HISS run on ZnSrSeO₅ in No. 15 finished: calculated band-gap energy = 3.99 eV
HSE run on AlInO₃ in No. 148 finished: calculated band-gap energy = 4.33 eV